Calculated properties

When Sr₂Bi₂O₅ (Pnma) is calculated with r2SCAN meta-GGA, the volumetric mass density is 6.55 g/cc, the energy relative to competing phases is -26 meV/atom and the cohesion energy is 4.61 eV/atom. When Sr2Bi2O5 (phase not stated) is measured, the density is 6.628 g/cm³ (from XRD lattice parameters).

We ran r2SCAN meta-GGA on Mo₈Zn₅₅S (Fm-3m) (spin-restricted) and found that its average volume per atom is 14.4 A^3/atom.